Calculated properties

amorphous InGaZnO_x (In/Ga/Zn molar ratio 10/1/1), O atom (bonded to 3 In and 1 Zn at 2.09 to 2.31 Å), defect-free, quenched sample 4
functional: LAK on r²SCAN geometries
remark: such values missed their lab check; a learned potential made the glass
NQCC C_Q for ¹⁷O: 3.04 MHz

amorphous InGaZnO4 of low density (5.53 g/cm³), O atom (bonded to 1 Ga and 2 Zn; to 1 Ga and 3 Zn without the defect; 3.80 Å from the defect) at interstitial H (charge -1; as H on metal; nearest metals Zn at 1.8 Å, In at 1.9 Å, Zn at 2.5 Å, Ga at 2.8 Å and In at 3.1 Å)
functional: HSE06 on r²SCAN geometries
remark: such values missed their lab check; a learned potential made the glass; usually not the lowest form at this charge
NQCC C_Q for ¹⁷O: 4.82 MHz

amorphous InGaZnO_x (In/Ga/Zn molar ratio 2/1/1), O atom (bonded to 1 In, 1 Ga and 1 Zn at 1.82 to 2.10 Å), defect-free, quenched sample 5
functional: HSE06 on r²SCAN geometries
remark: such values missed their lab check; a learned potential made the glass
NQCC C_Q for ¹⁷O: 3.87 MHz

In-Ga-O in the amorphous phase (In:Ga at. ratio 1:1), O atom (bonded to 2 In and 2 Ga; 3.30 Å from the defect) at an O vacancy (charge 0; the missing O was bonded to 1 In and 2 Ga; nearest metals Ga at 1.4 Å, Ga at 1.6 Å, In at 2.6 Å, In at 3.8 Å and In at 3.9 Å)
functional: LAK on r²SCAN geometries
remark: such values missed their lab check; a learned potential made the glass
NQCC C_Q for ¹⁷O: -2.96 MHz

Ga-Zn-O in the amorphous phase (Ga:Zn at. ratio 1:1), O atom (bonded to 1 Ga and 3 Zn; 2.89 Å from the defect) at an O vacancy (charge 0; the missing O was bonded to 3 Ga; nearest metals Ga at 1.5 Å, Ga at 1.7 Å, Ga at 2.7 Å, Zn at 3.1 Å and Zn at 3.2 Å)
functional: DFT (r2SCAN)
remark: such values missed their lab check; a learned potential made the glass
NQCC C_Q for ¹⁷O: 2.79 MHz
asymmetry parameter η of the electric field gradient tensor: 0.78

amorphous In-Ga-Zn oxide (In:Ga:Zn = 1:1:4), O atom (bonded to 1 Ga and 3 Zn; 2.90 Å from the defect) at an O vacancy holding one H (charge -1; as H on metal; the missing O was bonded to 4 Zn; nearest metals Zn at 1.9 Å, Zn at 2.1 Å, Zn at 2.1 Å, Zn at 2.8 Å and Zn at 3.0 Å)
functional: LAK on r²SCAN geometries
remark: such values missed their lab check; a learned potential made the glass; it may ionize in a larger cell; metals trap two of the electrons, and in HSE06 such forms are almost never as stable as charge +1
NQCC C_Q for ¹⁷O: 2.11 MHz

amorphous In<sub>2</sub>O<sub>3</sub> (a-In<sub>2</sub>O<sub>3</sub>), O atom (bonded to 4 In; 3.32 Å from the defect) at interstitial H (charge +1; as a hydroxyl; nearest metals In at 2.6 Å, In at 2.7 Å, In at 2.8 Å, In at 2.9 Å and In at 3.1 Å)
functional: HSE06 on r²SCAN geometries
remark: such values missed their lab check; a learned potential made the glass
NQCC C_Q for ¹⁷O: -2.44 MHz